Computed values

solid Fe(C15H19O)(C5H5) (C15H19O has SMILES c1c[cH-]c(OC2C3CC4CC(C3)CC2C4)c1), molecular crystal, space group P21/c, 4 formula units per primitive cell / r2SCAN-D4//rev-vdW-DF2 (remark: the same calculation in rev-vdW-DF2 missed its lab check on differences between like compounds) / static sublimation energy without vibrational contributions 117.5 kJ mol⁻¹ / enthalpy of sublimation at 298 K, estimated as the static sublimation energy minus 2RT 112.5 kJ mol⁻¹ / D4 dispersion contribution to the static sublimation energy 81.0 kJ mol⁻¹
sublimation Cu3(C9H15N2)3(s) → Cu3(C9H15N2)3(g) (C9H15N2 has SMILES CC(C)c1cc(C(C)C)[n-]n1), molecular crystal, space group P21/c, 4 formula units per primitive cell / r2SCAN-D4//rev-vdW-DF2 (remark: the same calculation in rev-vdW-DF2 missed its lab check on differences between like compounds) / static sublimation energy without vibrational contributions 200.8 kJ mol⁻¹ / enthalpy of sublimation at 298 K, estimated as the static sublimation energy minus 2RT 195.8 kJ mol⁻¹ / D4 dispersion contribution to the static sublimation energy 131.9 kJ mol⁻¹